Simulation summary

ωB97M-V//ωB97X-D3(BJ) run on gaseous HfCl4(PH3), name: tetrachloro(phosphine)hafnium finished: Hf 5d share of the extra electron's orbital in the relaxed anion = 54 %, Cl 3p share of the extra electron's orbital in the relaxed anion = 12 %, H 1s share of the extra electron's orbital in the relaxed anion = 9 %, Hf 6s share of the extra electron's orbital in the relaxed anion = 6 %, P 3p share of the extra electron's orbital in the relaxed anion = 5 %, share of the extra electron's orbital in the relaxed anion that lies outside the free atoms' occupied shells = 14 %
DFT (PBEsol) run on wurtzite AlN with Zn on 12.5% of the cation sites and Zr on 12.5% of the cation sites, stress-free, one quasi-random Al36Zn6Zr6N48 cell, single domain (remark: the same calculation in r2SCAN+rVV10 missed its lab check) finished: piezoelectric constant d33 = 14.4 pm/V, piezoelectric constant d31 = -5.5 pm/V, piezoelectric constant d15 = -3.5 pm/V, piezoelectric constant d33,f of a clamped film (along c) = 9.16 pm/V
DFT (r2SCAN) run on heavily hydrogen-doped SnO2 (P42/mnm) with 1.56% oxygen-site substitution (8.6×10²⁰ cm⁻³), neutral dopants on a regular lattice, r2SCAN cell of the dopant-free crystal, SOC off (remark: not checked against measurements) finished: shift of the valence band edge on doping (aligned at the host's cores) = -0.033 eV, spectral weight kept by the valence band edge = 96 %, share of the valence band edge on H = 0.0 %, shift of the conduction band edge on doping (aligned at the host's cores) = 0.161 eV, spectral weight kept by the conduction band edge = 95 %, share of the conduction band edge on H = 1.7 %
DFT (r2SCAN) run on germanium telluride (R3m), cleavage along the (11-20) plane, polar rhombohedral structure, cut between atomic planes 2.09 Å apart, with Ge and Te outermost on both sides finished: rigid separation energy (at a rigid opening of 1.4 Å) = 0.801 J/m², rigid separation energy (at a rigid opening of 1.9 Å) = 0.952 J/m², rigid separation energy (at a rigid opening of 2.6 Å) = 1.051 J/m², rigid separation energy (at a rigid opening of 3.6 Å) = 1.093 J/m², rigid separation energy (rigidly separated, far apart) = 1.114 J/m²
scalar-relativistic r2SCAN run on In–Au pair (neutral atoms, isolated), for the lowest-energy unrestricted determinant found finished: expectation value of S² (0.4 Å apart) = 0.00, expectation value of S² (0.45 Å apart) = 0.00, expectation value of S² (0.5 Å apart) = 2.01, expectation value of S² (0.6 Å apart) = 1.00, expectation value of S² (0.7 Å apart) = 2.01, expectation value of S² (0.8 Å apart) = 2.01
HSE06 on r2SCAN geometries run on amorphous Ga-Zn oxide (Ga:Zn = 1:2), O atom (neighbours Zn at 1.93 Å (which has 4 O), Zn at 1.97 Å (4 O), Ga at 1.99 Å (3 O), Zn at 2.28 Å (5 O); 2.59 Å from the defect) at an O vacancy (charge +1; the missing O was bonded to 1 Ga and 2 Zn; nearest metals Ga at 1.7 Å, Zn at 2.0 Å, Zn at 2.3 Å, Ga at 3.2 Å and Ga at 3.5 Å) (remark: not checked against measurements; a learned potential made the glass; this form is never the stable one in HSE06) finished: isotropic ¹⁷O hyperfine coupling = -59.3 MHz, principal ¹⁷O hyperfine value (smallest in size) = -47.1 MHz, principal ¹⁷O hyperfine value (middle in size) = -47.2 MHz, principal ¹⁷O hyperfine value (largest in size) = -83.6 MHz
r2SCAN+rVV10 run on rearranged form of bare C54-TiSi2(001), after adsorbing 0.6 Cl per nm², 1.57 nm² surface cell (remark: a rebuilt layer, which a real surface needn't reach) finished: number of broken back bonds in the cell = 5
HISS + one-dimensional multiphonon theory with HSE06 coupling run on baddeleyite-type hafnium oxide, Rh on the Hf site, overall spin moment 2 μB when the defect charge is +1, 1 μB when it is 0 (remark: the spin is unsure; the carrier changes its orbital on the way; the host also self-traps holes; such values missed their lab check badly, and real capture can be far faster) finished: direct multiphonon capture cross-section at 300 K (hole capture at charge 0) = 5.4e-16 cm²
r2SCAN ΔSCF on r2SCAN+rVV10 geometries run on hydroxylated α-Al2O3(0001), with 15.3 bridging OH per nm², O atom (in C13H17HfO; bonded to C and Hf; accepting an H bond from O) of the adsorbed product of the step O-H* + Hf(MeCp)2Me(OMe) → O-Hf(MeCp)2(OMe)* + CH4, coverage 0.73 per nm² (remark: not checked against measurements; the product may have lower forms) finished: core-level O 1s binding-energy shift (relative to O bonded to C and Hf in gaseous Hf(MeCp)2Me(OMe)) = -1.13 eV, initial-state part of the O 1s shift (relative to O bonded to C and Hf in gaseous Hf(MeCp)2Me(OMe)) = -0.37 eV, final-state (screening) part of the O 1s shift (relative to O bonded to C and Hf in gaseous Hf(MeCp)2Me(OMe)) = -0.76 eV
r2SCAN + Landauer transport run on hcp Ru (21-31) twin grain boundary with Al solute atoms, substituted for Ru, areal solute concentration 3.21 atoms/nm² (remark: this method missed its lab check on pure metals' clean boundaries; may not be converged) finished: specific resistance added to the clean boundary's = 0.183 fΩ m², specific resistance = 0.950 fΩ m², mean electron reflection probability = 59.0 %, Landauer conductance per area = 0.6210 ×10¹⁵ S/m²
detailed balance with unit sticking on optB88-vdW//rev-vdW-DF2 run on SiH3Cl adsorbed on Mo(321) (remark: the same calculation in rev-vdW-DF2 missed its lab check on binding energies; some starts fell apart, so it may be short-lived) finished: log10 of the desorption rate constant in s⁻¹ (200 °C) = -6.2, log10 of the desorption rate constant in s⁻¹ (300 °C) = -2.3, log10 of the desorption rate constant in s⁻¹ (400 °C) = 0.5
DFT (r2SCAN) run on polar orthorhombic (Pca21) ZrO2 with Be on 6.25% of the cation sites and compensating vacancies on 3.12% of the O sites, stress-free, one quasi-random Zr30Be2O62 cell (remark: not checked against measurements) finished: lattice constant a = 5.281 Å, lattice constant b = 5.068 Å, lattice constant c = 5.111 Å
binary-encounter-Bethe (BEB) theory on Hartree-Fock orbitals with an ωB97M-V threshold run on gaseous MoCl2I, name: dichloroiodomolybdenum (remark: not checked against measurements; Hartree-Fock's electronic state may differ from DFT's) finished: total electron-impact ionization cross section at 10 eV = 0.102 Å², total electron-impact ionization cross section at 12 eV = 0.637 Å², total electron-impact ionization cross section at 15 eV = 2.60 Å², total electron-impact ionization cross section at 20 eV = 6.51 Å², total electron-impact ionization cross section at 30 eV = 11.2 Å², total electron-impact ionization cross section at 50 eV = 14.5 Å²
transition-state theory with Eckart tunneling on ωB97M-V//ωB97X-D3(BJ) run on gas-phase reaction Al(CH3CH(CH3)O)(CH3)2 + Si(O)(OSiH3)3 → Al(CH3CH(CH2)O)(CH3)2 + Si(OH)(OSiH3)3, second reactant: a molecular model of a non-bridging oxygen, which is an Si-O radical; surface modeled: silica (remark: not checked against measurements; in ωB97M-V at 300 °C it's limited by collisions, so only an upper bound; the pair has a much lower bound form, so the molecule may stay on the site instead; overstated, as the saddle lies below the reactants; the pair may be trapped as a complex) finished: log10 of the rate constant in cm³ molecule⁻¹ s⁻¹ (100 °C, high-pressure limit) = -9.6, log10 of the rate constant in cm³ molecule⁻¹ s⁻¹ (200 °C, high-pressure limit) = -9.5, log10 of the rate constant in cm³ molecule⁻¹ s⁻¹ (300 °C, high-pressure limit) = -9.5, log10 of the rate constant in cm³ molecule⁻¹ s⁻¹ (400 °C, high-pressure limit) = -10.0
PBE0-D3(BJ)/SMD//B3LYP-D4 run on cleavage of the Ge–H bond in the SiGe cluster model Ge(SiH3)2(OH)-H by aqueous F⁻, 1 M etchant, 3 more waters treated explicitly, associative channel (remark: this method missed its lab check; ωB97M-V's barriers for Ge and SiGe are far above those from measured etch rates) finished: Gibbs energy barrier at 25 °C (largest rise from the reactants or any minimum reached first) = 137.5 kJ/mol, log10 of the Eyring rate per bond in s⁻¹ (25 °C, 1 mol/L of etchant) = -11.3
r2SCAN-D4//ωB97X-D3(BJ) run on gas-phase dissociative electron attachment e⁻ + Ta(NtBu)F2 → Ta(NtBu)F⁻ + F (remark: not checked against measurements) finished: thermochemical threshold energy at 0 K = 5.56 eV
HSE06 on r2SCAN+rVV10 geometries run on 2H-WSe2 (P63/mmc) doped on the W site to Ta/(Ta + W) = 12.5% (2.0×10²¹ cm⁻³), bulk layered material, ordered neutral dopants, lattice constants fixed at pristine r2SCAN+rVV10 values, SOC neglected (remark: not checked against measurements) finished: number of free holes per dopant = 1, theoretical band gap of the undoped host = 1.496 eV
LAK on r2SCAN geometries run on low-density amorphous structure of InGaZnO4 at 5.53 grams per cubic centimetre, O atom (bonded to 2 In and 1 Zn; to 2 In and 2 Zn without the defect; 2.97 Å from the defect) at interstitial H (charge +1; as a hydroxyl; nearest metals Zn at 2.6 Å, In at 2.7 Å, In at 2.8 Å, Ga at 3.2 Å and Ga at 3.2 Å) (remark: such values missed their lab check; a learned potential made the glass; includes a lasting rearrangement of the glass) finished: quadrupole coupling C_Q of ¹⁷O = -4.40 MHz
rev-vdW-DF2 run on reaction of adsorbed TiI4 with adsorbed H to form adsorbed TiI3 and adsorbed HI on the Al-terminated (110) facet of Al3Ti (remark: this method missed its lab check; probably too high; only an estimate, as no saddle converged) finished: activation barrier from the separately adsorbed reactants = 1.73 eV
LAK on r2SCAN geometries run on In-Ga-O in the amorphous phase (In:Ga at. ratio 3:1), O atom (bonded to 3 In; 3.14 Å from the defect) at an O vacancy (charge 0; the missing O was bonded to 2 In and 2 Ga; nearest metals Ga at 1.8 Å, In at 1.9 Å, Ga at 2.2 Å, In at 2.7 Å and Ga at 3.3 Å) (remark: such values missed their lab check; a learned potential made the glass; it may ionize in a larger cell) finished: quadrupole coupling C_Q of ¹⁷O = -3.33 MHz
DFT (r2SCAN) run on a-In2O3, O atom (bonded to 4 In; 2.78 Å from the defect) at interstitial H (charge -1; as H on metal; nearest metals In at 1.9 Å, In at 1.9 Å, In at 2.6 Å, In at 2.6 Å and In at 3.8 Å) (remark: such values missed their lab check; a learned potential made the glass; usually not the lowest form at this charge) finished: quadrupole coupling C_Q of ¹⁷O = -2.57 MHz, field-gradient asymmetry η = 0.67
HSE06 (partly with r2SCAN force constants) + T-matrix and Boltzmann transport run on beta-silicon nitride (P6_3/m), O at an interstitial site, 1e20 neutral defects per cm³ at 300 K, in the relaxation time approximation (remark: the same calculation in r2SCAN missed its lab check; this method makes the pure crystal's conductivity far too high) finished: phonon frequency (below which 50% of the heat is carried) = 3.8 THz, phonon mean free path (below which 50% of the heat is carried) = 390 nm
RPBE//rev-vdW-DF2 run on the reaction SiF2I2* → SiF2I* + I* on Si-terminated PtSi(011) (axes b < a < c) (remark: not checked against measurements) finished: reaction energy (each species adsorbed separately) = -1.56 eV
r2SCAN on HSE06 geometries run on HfSiO4 (I41/amd), vacancy of O, charge -3, spin 1/2, about Cs symmetry, nucleus: O with 1 Si at 1.63 Å and 2 Hf at 2.12 to 2.25 Å, 3.73 Å from the atom with the most spin, mean of 2 alike (remark: the state is in doubt; in a test radical the isotropic part was over 25% off the all-electron value) finished: isotropic ¹⁷O hyperfine coupling a = -6.70 MHz, axial ¹⁷O hyperfine coupling b (A∥ = a + 2b) = -1.31 MHz